Calculated properties

compound & symmetry & system & theory & remark & result \\
\hline
MgSe4Zn3 & No. 215 & Sr replacing Zn, ordered compound, μ_i set to the pure elements & r²SCAN with HSE06 band edges & not converged with the cell's size; not checked against measurements & energy of defect formation with the Fermi level at the gap centre -1.48 eV; stable charge state q at midgap E_F 0.00 e \\
reaction Al(N(CH3)2)3* → Al(N(CH3)2)2* + N(CH3)2* on Al-terminated θ-CuAl2(001) precovered with 2.2 hfac per nm² & - & 1.83 nm² cell, hfac: hexafluoroacetylacetonate & rev-vdW-DF2 & this method missed its lab check on clean surfaces' barriers; the surface itself rearranges; the layer rearranges into a higher form than its reference, and a lower one may exist; the layer has a lower arrangement that the search missed; the search may have missed a lower arrangement of the layer & forward barrier E_a,fwd, referenced to the adsorbed reactant 1.65 eV \\
α-quartz silica & No. 154 & B replacing Si adjacent to a Cu interstitial defect, total magnetic moment 1 μB for q = -1 and 0 μB for q = -2, metastable configuration at q = -2 & HSE06 & one charge is never the lowest (negative U); such values missed their lab check & luminescence band width at 0 K for capture of a hole by the defect with charge -2 0.66 eV \\
non-crystalline ZnSnO3 & - & reaction Sn-O + NH3 → Sn-NH2 + H-O of one molecule with one Sn-O bond, site-averaged over 3 representative bonds & rev-vdW-DF2 on r²SCAN+rVV10 geometries & the same calculation in r2SCAN+rVV10 missed its lab check on reaction energies; a learned potential made the glass; the search is unsure in glasses with a metal; at some sites the attacked bond doesn't fully break; at some sites the energy may include a settling of the glass; at some sites it includes a lasting rearrangement of the glass & reaction energy relative to the gas-phase molecule and the pristine glass (negative = exothermic) 1.68 eV \\
scandium trialuminide & No. 221 & L1₂, equal biaxial tensile strain within (111), zero stress normal to the plane & r2SCAN & - & ε_zz at ε_xx = ε_yy = 0.8% -0.3 %; ε_zz at ε_xx = ε_yy = 2% -0.7 %; ε_zz at ε_xx = ε_yy = 4% -1.6 %; ε_zz at ε_xx = ε_yy = 6% -2.5 %; ε_zz at ε_xx = ε_yy = 8% -3.2 %; ε_zz at ε_xx = ε_yy = 10% -4.0 % \\
Ge(100)-2×1 surface saturated with H–Ge–Ge–OH dimers, all oriented the same way within a row & - & adsorbed product of the step O-H* + AlCl3 → O-AlCl2* + HCl, θ = 0.78 nm⁻² & r²SCAN on r²SCAN+rVV10 geometries & the product may have lower forms & ΔE_vac relative to the adsorbate-free surface 0.74 eV \\
rutile titanium dioxide & - & Ga replacing Ti adjacent to an O monovacancy, charge 0, spin 1/2, about C1 symmetry, nucleus: O with 3 Ti at 1.85 to 2.02 Å, 2.02 Å from the atom with the most spin & r²SCAN on HSE06 geometries & the defect's images may have set the spin's place & C_Q(¹⁷O) 1.15 MHz; site spin magnetisation (Voronoi-cell integration) 0.010 electrons \\
hydroxylated (111) surface of bixbyite-type Y2O3 with a bridging OH coverage of 3.1 nm⁻² & - & Mo atom (in ClMoO2; bonded to 2 O and Cl, and to 2 O of the surface) of reacted MoO2Cl2 (split into ClMoO2 (on O and Y) and Cl (on Y)), θ = 0.52 nm⁻² & HSE06 ΔSCF on r²SCAN+rVV10 geometries & its lab check passed, but had no case like this; its calibration, in a metal, may not carry over; other products may be lower; less sure, as electrons probably drifted into a level that the hole pulls down; functionals disagree widely; less sure for a transition metal in a compound & E_B(Mo 3d5/2) (adsorbate-free surface E_vac = 0, calibrated to one experimental line) 236.86 eV \\
monoclinic hafnium oxide & - & Sn replacing Hf adjacent to Sn replacing Hf, charge -1, spin 1/2, about C1 symmetry, nucleus: Sn with 6 O at 2.06 to 2.43 Å, part of the defect and with the most spin & PBEsol on HSE06 geometries & this charge is never the stable one & site spin magnetisation (Voronoi-cell integration) 0.344 electrons \\
the reaction Pt(CH3)2(CO)2* → Pt(CH2)(CH3)(CO)2* + H* on Si-terminated PtSi(011) (axes b < a < c) precovered with 17.7 Pt per nm² & - & 1.58 nm² cell & r²SCAN+rVV10//rev-vdW-DF2 & the same calculation in rev-vdW-DF2 missed its lab check on clean surfaces' barriers; the surface itself rearranges; only an estimate, as no saddle converged; the clean surface's value is doubtful; it binds differently on the clean surface & difference in gas-referenced transition-state energy between the covered and clean surfaces (covered − clean) -1.25 eV \\
non-crystalline In-Zn oxide of metal composition In:Zn = 2:1 & - & In atom (neighbours O at 2.01, 2.04, 2.08, 2.22 and 2.34 Å; nearest metal In at 3.23 Å; 3.64 Å from the defect) at an O vacancy (charge +2; the missing O was bonded to 4 In and 1 Zn; nearest metals Zn at 2.3 Å, In at 2.4 Å, In at 2.4 Å, In at 2.5 Å and In at 2.8 Å) & LAK on r²SCAN geometries & such values missed their lab check, which had only other elements; a learned potential made the glass; includes a lasting rearrangement of the glass & ¹¹⁵In quadrupole coupling C_Q (eQV_zz/h) 225 MHz; EFG tensor asymmetry 0.81 \\
3C-silicon carbide & - & C antisite on the Si site adjacent to O replacing C, 3C polytype, charge +1, spin 1/2, about C3v symmetry, nucleus: O with 3 Si at 1.84 Å, part of the defect, 2.77 Å from the atom with the most spin & r²SCAN on HSE06 geometries & - & C_Q(¹⁷O) 6.65 MHz; site spin magnetisation (Voronoi-cell integration) 0.015 electrons \\
non-crystalline In-Zn oxide of metal composition In:Zn = 1:5 & - & O atom (bonded to 4 Zn; 3.15 Å from the defect) at an O vacancy holding one H (charge +1; as H on metal; the missing O was bonded to 4 Zn; nearest metals Zn at 1.9 Å, Zn at 2.0 Å, Zn at 2.2 Å, Zn at 2.3 Å and Zn at 2.7 Å) & HSE06 on r²SCAN geometries & such values missed their lab check; a learned potential made the glass & ¹⁷O NMR quadrupolar coupling parameter C_Q 3.16 MHz \\
Si(100)-2×1 saturated with one OH and one H per dimer (OH groups aligned on one side of the row) & - & band of the twist of CH2 bonded to C and N (mixed with the rock of CH3 bonded to C; the lower in wavenumber of 2 such; one mode per cell) at the reacting site after the step O-H* + Hf(NEtMe)4 → O-Hf(NEtMe)3* + HNEtMe, cell area 1.2 nm² & rev-vdW-DF2 & not checked against measurements; the product may have lower forms & infrared intensity per cell for polarization perpendicular to the surface 0.2 km/mol \\
Ba/Ta co-substituted Pca2₁ HfO2 (Ba on 6.25% of cation sites, Ta on 12.5% of cation sites) & - & unstressed, one Hf26Ta4Ba2O64 SQS, +P to −P along the lowest unconstrained path located, 32 f.u. switched & HSE06 on r²SCAN+rVV10 geometries & - & calculated band gap E_g (at the transition state) 5.03 eV \\
interstitial Rh in amorphous Sc2O3 & - & q = 0, average of the lowest-energy sites of the cells & r2SCAN & not checked against measurements; a learned potential made the glass; the glass settled further in some cells & dissolution energy relative to bulk Rh 2.49 eV; formation energy with μ_Rh set to the energy of an isolated Rh atom -2.92 eV \\